Formula	Symmetry	System	Functional	Shortest interatomic distance to Ta at the core in charge state +1 [Å]	q_Löwdin(Ta) at the dislocation core, defect charge q = +1 [e]	Separation between the most favourable binding site and the centre of the dislocation core in charge state +1 [Å]	ΔV/V (Voronoi) of its most favorable site in the clean core (q = +1) [%]
elemental silicon	#227	perfect 60° dislocation with an interstitial Ta at its core,, Burgers vector 1/2⟨110⟩, line along ⟨110⟩, glide plane (111), core structure: glide set, with a 5/7 ring and its core atoms paired along the line, one defect per 15.4 Å of line	r2SCAN	2.43	0.26	3.8	1.0